At the r²SCAN+rVV10 level, a full inhibitor layer of (dimethylamino)trimethylsilane (bound by SiMe3(NMe2) + H* → SiC3H9* + C2H7N) on amorphous Al2O3 with 7.2×10¹⁴ OH/cm² (1.11 nm² surface unit cell, packing density 2.7 molecules/nm²) (remark: one patch of a glass that a learned potential made; the slab has a lower form) shows a mean interatomic distance of the Si-O bonds to the surface of 1.63 Å, a mean Bader charge of the largest adsorbed fragment of a molecule of 0.83 e and a supercell dipole moment change from the uninhibited surface, positive when the positive end points to the vacuum of -0.16 e Å.
At the r²SCAN+rVV10 level, a full inhibitor layer of (dimethylamino)trimethylsilane (bound by SiMe3(NMe2) + H* → SiC3H9* + C2H7N) on amorphous TiO2 with 4.1×10¹⁴ OH/cm² (1.46 nm² surface unit cell, packing density 3.4 molecules/nm²) (remark: one patch of a glass that a learned potential made) shows a mean interatomic distance of the Si-O bonds to the surface of 1.67 Å, a mean Bader charge of the largest adsorbed fragment of a molecule of 0.86 e and a supercell dipole moment change from the uninhibited surface, positive when the positive end points to the vacuum of 0.77 e Å.
At the r²SCAN+rVV10 level, a full inhibitor layer of (dimethylamino)trimethylsilane (bound by SiMe3(NMe2) + H* → SiC3H9* + C2H7N) on amorphous InGaZnO4 with 6.9×10¹⁴ OH/cm² (1.16 nm² surface unit cell, packing density 3.4 molecules/nm²) (remark: one patch of a glass that a learned potential made; the slab has a lower form) shows a mean interatomic distance of the Si-O bonds to the surface of 1.65 Å, a mean Bader charge of the largest adsorbed fragment of a molecule of 0.84 e and a supercell dipole moment change from the uninhibited surface, positive when the positive end points to the vacuum of 0.00 e Å.
At the r²SCAN+rVV10 level, an inhibitor layer of (dimethylamino)trimethylsilane (bound by SiMe3(NMe2) + H* → SiC3H9* + C2H7N) on SiO2(101) (α-cristobalite, 4.9 single SiOH/nm²) (1.63 nm² surface unit cell, packing density 0.6 molecules/nm²) shows a mean interatomic distance of the Si-O bonds to the surface of 1.67 Å, a mean Bader charge of the largest adsorbed fragment of a molecule of 0.88 e and a supercell dipole moment change from the uninhibited surface, positive when the positive end points to the vacuum of 0.20 e Å.
According to r²SCAN+rVV10, a full inhibitor layer of (dimethylamino)trimethylsilane (bound by SiMe3(NMe2) + H* → SiC3H9* + C2H7N) on amorphous HfO2 with 6.7×10¹⁴ OH/cm² (1.19 nm² surface unit cell, packing density 2.5 molecules/nm²) (remark: one patch of a glass that a learned potential made; sensitive to the site) has a mean interatomic distance of the Si-O bonds to the surface of 1.66 Å, a mean Bader charge of the largest adsorbed fragment of a molecule of 0.84 e and a supercell dipole moment change from the uninhibited surface, positive when the positive end points to the vacuum of 0.16 e Å.
According to r²SCAN+rVV10, a full inhibitor layer of (dimethylamino)trimethylsilane (bound by SiMe3(NMe2) + H* → SiC3H9* + C2H7N) on hydroxylated wz-ZnO(0001) slab with a bridging OH surface density of 5.6 nm⁻² (1.44 nm² surface unit cell, packing density 2.8 molecules/nm²) (remark: this layer may not form) has a mean interatomic distance of the Si-O bonds to the surface of 1.63 Å, a mean Bader charge of the largest adsorbed fragment of a molecule of 0.80 e and a supercell dipole moment change from the uninhibited surface, positive when the positive end points to the vacuum of -0.60 e Å.
According to r²SCAN+rVV10, an inhibitor layer of (dimethylamino)trimethylsilane (bound by SiMe3(NMe2) + H* → SiC3H9* + C2H7N) on OH-terminated hexagonal La2O3(0001) at a coverage of 10.0 OH nm⁻² (1.20 nm² surface unit cell, packing density 0.8 molecules/nm²) (remark: the slab has a lower form; this layer may not form) has a mean interatomic distance of the Si-O bonds to the surface of 1.62 Å, a mean Bader charge of the largest adsorbed fragment of a molecule of 0.79 e and a supercell dipole moment change from the uninhibited surface, positive when the positive end points to the vacuum of -0.12 e Å.
At the r²SCAN+rVV10 level, an inhibitor layer of trimethoxy(propyl)silane (bound by Si(nPr)(OMe)3 + H* → SiC5H13O2* + CH4O) on Cu2O(100) with 5.6 bridging OH per nm² (a model of copper's native oxide) (1.43 nm² cell, 0.7 molecules per nm²) (remark: this layer may not form) shows a mean interatomic distance of the Si-O bonds to the surface of 1.62 Å, a mean Bader charge of the largest adsorbed fragment of a molecule of 0.80 e and a supercell dipole moment change from the uninhibited surface, positive when the positive end points to the vacuum of 0.31 e Å.